DFT results

formula; symmetry; method; result
FeMnNiSe3; No. 11; r2SCAN+rVV10; "number of electrons in occupied 4p states per Se atom 4.6; occupied Se 4p band center relative to the Fermi level -3.55 eV"
Rb2TiI6O18; No. 148; r2SCAN; "number of electrons in occupied 2p states per O atom 4.9; O 2p-band center vs. VBM (occupied states) -2.26 eV"
ReCdO4F; No. 12; r2SCAN; "number of electrons in occupied 2p states per F atom 5.8; F 2p-band center vs. VBM (occupied states) -0.94 eV"
C14H16F3NO2; No. 2; r2SCAN+rVV10; "number of electrons in occupied 2p states per C atom 2.7; C 2p-band center vs. VBM (occupied states) -4.58 eV; number of electrons in occupied 1s states per H atom 0.7; H 1s-band center vs. VBM (occupied states) -5.27 eV; number of electrons in occupied 2p states per O atom 4.7; O 2p-band center vs. VBM (occupied states) -2.65 eV"
Ag2CdGeTe2Se2; C2; r2SCAN+rVV10; "number of electrons in occupied 4d states per Ag atom 9.9; Ag 4d-band center vs. VBM (occupied states) -3.75 eV; number of electrons in occupied 4d states per Cd atom 10; Cd 4d-band center vs. VBM (occupied states) -8.74 eV; number of electrons in occupied 4s states per Ge atom 1.4; Ge 4s-band center vs. VBM (occupied states) -9.72 eV"
PbK4O4; No. 2; r2SCAN; "number of electrons in occupied 2p states per O atom 5.1; O 2p-band center vs. VBM (occupied states) -0.61 eV"
Rh6MgSb4; No. 187; r2SCAN; "number of electrons in occupied 4d states per Rh atom 8.5; occupied Rh 4d band center relative to the Fermi level -2.65 eV; number of electrons in occupied 5s states per Sb atom 1.5; occupied Sb 5s band center relative to the Fermi level -10.58 eV; number of electrons in occupied 5p states per Sb atom 3.3; occupied Sb 5p band center relative to the Fermi level -4.53 eV"
antarcticite (CaCl2·6H2O); -; r2SCAN+rVV10; "number of electrons in occupied 2p states per O atom 5.1; O 2p-band center vs. VBM (occupied states) -3.77 eV; number of electrons in occupied 1s states per H atom 0.4; H 1s-band center vs. VBM (occupied states) -6.58 eV; number of electrons in occupied 3p states per Cl atom 5.6; Cl 3p-band center vs. VBM (occupied states) -0.73 eV"